Computed values

Task: estimate the r2SCAN+rVV10 result for CoAgCl3 in C222_1.
Answer: largest local moment 2.47 μB, saturation magnetization 0.00 T and energy of the lowest non-ferromagnetic order relative to the ferromagnetic state -16.6 meV per magnetic atom

Task: estimate the a fit to the RPA's screening (on r2SCAN's bands) result for cesium hexabromobismuthate(III) in I4/m.
Answer: screening parameter 1.11 Å⁻¹

Q: What does DD-r2SCANH with spin-orbit coupling give for GaAsO3 in R-3?
A: The DD-r²SCANH direct–fundamental gap difference Eg,dir − Eg is 0.22 eV.

Task: estimate the r2SCAN meta-GGA result for AlSc2 in P6_3/mmc (remark: the magnetic order is undecided).
Answer: magnitude of the spin polarisation P at the Fermi energy 54 % and energy of the lowest non-ferromagnetic order relative to the ferromagnetic state 2 meV per magnetic atom

Task: estimate the r2SCAN meta-GGA result for BeCN2 in Pc.
Answer: ΔEf -0.59 eV per atom

Q: What does r2SCAN+U give for vanadia in I2_13?
A: The ΔEf is -2.22 eV per atom.
When V2O5 (orthorhombic, Pmmn) is measured, the formation enthalpy is -1551 kJ/mol (298 K).

Q: What does GGA-PBE give for GaCoFe2 in F-43m?
A: The calculated density is 8.48 g/cm^3, the energy relative to competing phases is 33 meV per atom, the cohesive energy is 4.51 eV per atom and the total DOS at the Fermi energy is 0.93 per eV per atom.

Task: estimate the r2SCAN meta-GGA result for KGaH4 in Pnma.
Answer: computed Eg (direct) 5.68 eV

Q: What does r2SCAN meta-GGA give for Ni14La2Si3 in R-3m?
A: The magnetization M is 0.00 μB per atom.

Task: estimate the r2SCAN+D3 result for S3O4Cl4 in P1.
Answer: mean atomic volume 24.2 Å^3/atom

Task: estimate the HSE06 hybrid DFT result for LiGeP in P6_3mc.
Answer: computed Eg (direct) 2.06 eV

Task: estimate the HSE06 hybrid DFT result for Bi3LiO6 in P2_1/c.
Answer: computed Eg (direct) 2.86 eV

Q: What does PBE+U linear response, Monte Carlo give for manganese(II) telluride in P4/nmm (transition: Néel)?
A: The T_N (linear response) is 253 K.
In the lab, MnTe (NiAs (B8_1) type, P63/mmc) shows a Néel temperature of 310 K (abrupt slope change; susceptibility maximum near 325 K, magnetic susceptibility).

Q: What does r2SCAN meta-GGA give for C36 TaZn2 in P63/mmc?
A: The mean atomic volume is 14.5 Å^3/atom.

Task: estimate the GGA-PBEsol result for Cs6HgBiF2 in Fm-3m.
Answer: largest local moment 0.15 μB, saturation magnetization 0.01 T, magnitude of the spin polarisation P at the Fermi energy 5 % and energy of the lowest non-ferromagnetic order relative to the ferromagnetic state 8 meV per magnetic atom

Q: What does r2SCAN+rVV10 give for CsEuCl3 in Pnma?
A: The ΔEf is -2.63 eV per atom.